First-principles data

Sc2PdAl (#225) by r2SCAN → N_3d(EF) of Sc in states/(eV·Sc atom) 0.60, N_4d(EF) of Pd in states/(eV·Pd atom) 0.34, N_3p(EF) of Al in states/(eV·Al atom) 0.51
LaPt9In2 (#166) by r2SCAN → N_5d(EF) of La in states/(eV·La atom) 0.18, N_4f(EF) of La in states/(eV·La atom) 0.060, N_5d(EF) of Pt in states/(eV·Pt atom) 0.48, N_5s(EF) of In in states/(eV·In atom) 0.14, N_5p(EF) of In in states/(eV·In atom) 0.15
Ti4AuZn3 (#51) by r2SCAN → N_3d(EF) of Ti in states/(eV·Ti atom) 0.77, N_5d(EF) of Au in states/(eV·Au atom) 0.094, N_3d(EF) of Zn in states/(eV·Zn atom) 0.014
Mn2Al3 (#213) by r2SCAN → N_3d(EF) of Mn in states/(eV·Mn atom) 0.63, N_3p(EF) of Al in states/(eV·Al atom) 0.17
ThBi2 (P4/nmm) by r2SCAN+rVV10 → N_6d(EF) of Th in states/(eV·Th atom) 0.17, N_5f(EF) of Th in states/(eV·Th atom) 0.19, N_6s(EF) of Bi in states/(eV·Bi atom) 0.019, N_6p(EF) of Bi in states/(eV·Bi atom) 0.30
Ta3S4 (C2/m) by r2SCAN → N_5d(EF) of Ta in states/(eV·Ta atom) 0.78, N_3p(EF) of S in states/(eV·S atom) 0.088
Ba8Sr2In (P-1) by r2SCAN → N_5d(EF) of Ba in states/(eV·Ba atom) 0.61, N_4d(EF) of Sr in states/(eV·Sr atom) 0.59, N_5s(EF) of In in states/(eV·In atom) 0.014, N_5p(EF) of In in states/(eV·In atom) 0.54
Sr2AuZn (#11) by r2SCAN → N_4d(EF) of Sr in states/(eV·Sr atom) 0.71, N_5d(EF) of Au in states/(eV·Au atom) 0.046, N_3d(EF) of Zn in states/(eV·Zn atom) 0.004
TiRhIrPt (#47) by r2SCAN → N_3d(EF) of Ti in states/(eV·Ti atom) 0.23, N_4d(EF) of Rh in states/(eV·Rh atom) 0.50, N_5d(EF) of Ir in states/(eV·Ir atom) 0.49, N_5d(EF) of Pt in states/(eV·Pt atom) 0.27
Mg2Au3Zn4 (#12) by r2SCAN → N_5d(EF) of Au in states/(eV·Au atom) 0.036, N_3d(EF) of Zn in states/(eV·Zn atom) 0.004
Fe2Ni3Ir2 (#12) by r2SCAN → N_3d(EF) of Fe in states/(eV·Fe atom) 0.46, N_3d(EF) of Ni in states/(eV·Ni atom) 0.87, N_5d(EF) of Ir in states/(eV·Ir atom) 1.00
Ca7Al13 (#164) by r2SCAN → N_3d(EF) of Ca in states/(eV·Ca atom) 0.43, N_3p(EF) of Al in states/(eV·Al atom) 0.34
TaCrP4 (Cm) by r2SCAN → N_5d(EF) of Ta in states/(eV·Ta atom) 0.39, N_3d(EF) of Cr in states/(eV·Cr atom) 0.61, N_3p(EF) of P in states/(eV·P atom) 0.099
TiRhIrAl (#216) by r2SCAN → N_3d(EF) of Ti in states/(eV·Ti atom) 0.64, N_4d(EF) of Rh in states/(eV·Rh atom) 0.63, N_5d(EF) of Ir in states/(eV·Ir atom) 0.44, N_3p(EF) of Al in states/(eV·Al atom) 0.17
Y3NiPd2In3 (P-62m) by r2SCAN → N_4d(EF) of Y in states/(eV·Y atom) 1.13, N_3d(EF) of Ni in states/(eV·Ni atom) 0.75, N_4d(EF) of Pd in states/(eV·Pd atom) 0.17, N_5s(EF) of In in states/(eV·In atom) 0.030, N_5p(EF) of In in states/(eV·In atom) 0.84
Nb6MnGa (Pm-3) by r2SCAN → N_4d(EF) of Nb in states/(eV·Nb atom) 0.67, N_3d(EF) of Mn in states/(eV·Mn atom) 0.31, N_4s(EF) of Ga in states/(eV·Ga atom) 0.028, N_4p(EF) of Ga in states/(eV·Ga atom) 0.12
Y3Hf3CoTe2 (#189) by r2SCAN → N_4d(EF) of Y in states/(eV·Y atom) 0.73, N_5d(EF) of Hf in states/(eV·Hf atom) 1.02, N_3d(EF) of Co in states/(eV·Co atom) 1.12, N_5s(EF) of Te in states/(eV·Te atom) 0.001, N_5p(EF) of Te in states/(eV·Te atom) 0.033
LaAg2GaSn (P4/nmm) by r2SCAN → N_5d(EF) of La in states/(eV·La atom) 0.66, N_4f(EF) of La in states/(eV·La atom) 0.099, N_4d(EF) of Ag in states/(eV·Ag atom) 0.068, N_4s(EF) of Ga in states/(eV·Ga atom) 0.050, N_4p(EF) of Ga in states/(eV·Ga atom) 0.37, N_5s(EF) of Sn in states/(eV·Sn atom) 0.030
La7Bi (#225) by r2SCAN → N_5d(EF) of La in states/(eV·La atom) 0.91, N_4f(EF) of La in states/(eV·La atom) 0.096, N_6s(EF) of Bi in states/(eV·Bi atom) 0.005, N_6p(EF) of Bi in states/(eV·Bi atom) 0.18
Sc4Mg3Ni (#123) by r2SCAN → N_3d(EF) of Sc in states/(eV·Sc atom) 1.07, N_3d(EF) of Ni in states/(eV·Ni atom) 0.61
ScZr2Zn6 (#191) by r2SCAN → N_3d(EF) of Sc in states/(eV·Sc atom) 1.11, N_4d(EF) of Zr in states/(eV·Zr atom) 1.24, N_3d(EF) of Zn in states/(eV·Zn atom) 0.017
TiRh3Al2 (P4/mmm) by r2SCAN → N_3d(EF) of Ti in states/(eV·Ti atom) 1.17, N_4d(EF) of Rh in states/(eV·Rh atom) 0.65, N_3p(EF) of Al in states/(eV·Al atom) 0.23
LaPt2Zn3 (#191) by r2SCAN → N_5d(EF) of La in states/(eV·La atom) 0.85, N_4f(EF) of La in states/(eV·La atom) 0.089, N_5d(EF) of Pt in states/(eV·Pt atom) 0.18, N_3d(EF) of Zn in states/(eV·Zn atom) 0.011
Ca2Ni3Cu (#166) by r2SCAN → N_3d(EF) of Ca in states/(eV·Ca atom) 0.31, N_3d(EF) of Ni in states/(eV·Ni atom) 0.83, N_3d(EF) of Cu in states/(eV·Cu atom) 0.11